At the r²SCAN level, Li2MgSb (P4/mmm, tetragonal) shows a formation enthalpy of -0.48 eV atom⁻¹. According to WC, zinc blende VN (F-43m, cubic) has a formation enthalpy of -0.91 eV atom⁻¹. In the lab, VN (Fm-3m) shows a formation enthalpy of -217.2 kJ/mol (298 K).